Simulation summary

GGA-PBEsol gives ZrSiC2 (P6_3mc) (-1% biaxial strain in the (0001) plane) a lattice constant a of 3.252 Å, a lattice constant c of 11.29 Å, a theoretical density of 4.603 g/cm3, an avg. NN distance rNN of 1.965 Å, a min. C–1NN distance of 1.899 Å and a first-shell C bond distance (max.) of 2.104 Å.
r²SCAN gives ordered In0.5Al0.5N (Pna2_1) (-1% uniaxial strain along [010]) a lattice constant a of 5.735 Å, a b of 6.580 Å, a lattice constant c of 5.373 Å, a theoretical density of 5.563 g/cm3, an avg. NN distance rNN of 1.950 Å and a min. N–1NN distance of 1.877 Å.
PBE+D3(BJ) predicts that ordered SnS1.5Se0.5 (P3m1) (-3% biaxial strain in the (11-20) plane) has a lattice constant a of 3.638 Å, a lattice constant c of 11.44 Å, a theoretical density of 5.114 g/cm3, an avg. NN distance rNN of 2.570 Å, a min. Se–1NN distance of 2.655 Å and a first-shell Se bond distance (max.) of 2.687 Å.
rev-vdW-DF2 gives ordered Mg0.5Cd0.5SnO2 (P4mm) a lattice constant a of 3.916 Å, a lattice constant c of 9.214 Å, a theoretical density of 5.148 g/cm3 and an avg. NN distance rNN of 2.145 Å.